First-principles data

Sr3N2 [C2/m] by r²SCAN+D4 => ΔHf -0.67 eV per atom [observed: Sr3N2 (phase not stated): formation enthalpy -93.5 kcal/mol (298 K)]
FrAg3S2 [No. 164] by r2SCAN => ΔHf -0.53 eV per atom
Au2InSn [No. 119] by HSE06 (remark: doubtful: it includes the strain energy of another functional's geometry) => ΔHf 0.01 eV per atom
In2Ga5As7 [No. 119] by PET-OMAD-S (machine-learned potential) => ΔHf -0.26 eV per atom
HfMoB2 [No. 38] by PBEsol => ΔHf -0.78 eV per atom
ordered Ge0.1Si0.9 [No. 160] by r2SCAN => ΔHf 0.00 eV per atom
Hf2FeCu [No. 225] by PET-OMat-S (machine-learned potential) => ΔHf -0.21 eV per atom
NbTaCo [No. 74] by HSE06 (remark: doubtful: a missing or small moment may come from starting with too little spin, or none) => ΔHf 0.15 eV per atom